Computed values

According to LDA, Si5Ge3 (P-43m) has a mixing enthalpy (reference states: Ge and Si, both in space group Fd-3m) of 17.30 meV per atom.